Computed values

formula	symmetry	case	observed	theory	remark	result
Cs6FeNiO5	Cm	-	-	PBE+U	-	lattice parameter a 7.542 angstrom; lattice parameter b 12.48 angstrom; c-axis lattice parameter 7.436 angstrom; β (conventional cell) 96.80 degrees
WMoN2	P3m1	-	-	rVV10	-	average DOS within approximately ±0.2 eV of the Fermi level 0.706 states/eV per atom
γ-tungstic oxide	-	-1% isotropic strain within the (001) plane	unstrained WO3 (P21/c): band gap 2.6 eV	r²SCAN	-	calculated Eg 1.46 eV
S3 Te1 W2	#156	-	-	HSE06@PBE	-	calculated Eg 0.90 eV
Ti4SiGe3	Pmm2	-	-	PBE	doubtful: it includes the strain energy of another functional's geometry	enthalpy of formation -0.40 eV atom⁻¹
Ge1 Hf1 O4	#65	-	-	PBEsol	-	directionally averaged hole effective mass (harmonic mean) 1.632 m_e; VRH shear modulus G 115.8 GPa; VRH-averaged elastic modulus E 297.1 GPa; ν_VRH 0.283; vL (polycrystal) 6.921 km/s
Ca1 O5 V2	#59	-	-	PBE+U	-	maximum local spin moment 1.040 Bohr magnetons
Ge1 Mn1 Ni1 Rh1	#216	-	-	PBEsol	-	enthalpy of formation -0.28 eV atom⁻¹
Ge1 Si3 Sn2	#8	-	-	PBE	-	average DOS within approximately ±0.2 eV of the Fermi level 0.102 states/eV per atom
Cl1 Mg2 P1	#115	fixed Co₂PCl cell	-	PBE	-	⟨dNN⟩ 2.252 angstrom; mean bond length between the Mg site and its 4 nearest neighbours 2.260 angstrom
Al1 Ga1 P2	#26	-	-	AM05	-	directionally averaged hole effective mass (harmonic mean) 0.347 m_e
Ba2 O6 Ru1 Sn1	#225	-	-	PBEsol	-	C44 82.56 GPa; maximum local spin moment 1.084 Bohr magnetons; ν_VRH 0.255; vL (polycrystal) 6.159 km/s; polycrystalline transverse sound velocity 3.532 km/s; Debye temperature (elastic) 492.4 K